First-principles data

According to DFT (r2SCAN), BiAmO2Cl2 (P4mm) has an electron effective mass of 2.20 m_e.
According to r²SCAN+rVV10, LiAuIn₂Te₄ (I4̄2m) has an electron effective mass of 0.11 m_e.
At the r²SCAN+rVV10 level, SnAs4Se7 (P-3m1) shows an electron effective mass of 0.23 m_e.
According to DFT (r2SCAN), RuTeSe (Fdd2) has an electron effective mass of 1.10 m_e.
According to r²SCAN+U, LiGa₄VO₈ (C2/m) has an electron effective mass of 0.54 m_e.
At the r²SCAN+rVV10 level, C18H17N3O (P21) shows an electron effective mass of 37.00 m_e.
According to DFT (r2SCAN), La₂NpN₄ (Pbam) has an electron effective mass of 1.30 m_e.
According to DFT (r2SCAN), CuPt-ordered Ga₂AsP (R3m) has an electron effective mass of 0.17 m_e.
At the r²SCAN+U level, 2H-AgFeO₂ shows an electron effective mass of 1.10 m_e.
At the DFT (r2SCAN) level, CuP4N7 (Pmn21) shows an electron effective mass of 1.40 m_e.
At the r²SCAN+rVV10 level, C₁₃H₁₃N₃O₃ (P1̄) shows an electron effective mass of 8.50 m_e.
According to r²SCAN+rVV10, PbS (P63/m) has an electron effective mass of 0.44 m_e. As measured, PbS (Fm-3m) has an electron mass of 0.1 m_e.
At the r²SCAN+rVV10 level, C₁₅H₉I₂N (P1̄) shows an electron effective mass of 6.50 m_e.
According to r²SCAN+U, Ag2MnPdCl6 (R3) has an electron effective mass of 1.80 m_e.
At the r²SCAN+rVV10 level, MgSnI₄ (C2/m) shows an electron effective mass of 0.46 m_e.
At the r²SCAN+rVV10 level, CsRb(SeH)₂ (I4/m) shows an electron effective mass of 0.42 m_e.
According to DFT (r2SCAN), RbPrW₂O₈ (C2/c) has an electron effective mass of 4.30 m_e.
According to r²SCAN+rVV10, BaSr2MnS4 (Cmcm) has an electron effective mass of 0.72 m_e.
According to r²SCAN+U, MnBO3 (R-3) has an electron effective mass of 2.60 m_e.
At the r²SCAN+rVV10 level, C7H8BBrO3 (P-1) shows an electron effective mass of 5.40 m_e.
According to DFT (r2SCAN), Sc₂Si₉B₃₆C (Cm) has an electron effective mass of 0.88 m_e.
According to r²SCAN+rVV10, Au₂SeS (Cm) has an electron effective mass of 0.26 m_e.
According to r²SCAN+rVV10, C₂H₉NO₆P₂ (P1̄) has an electron effective mass of 0.77 m_e.
According to DFT (r2SCAN), YAlO₃ (R3̄c) has an electron effective mass of 1.20 m_e.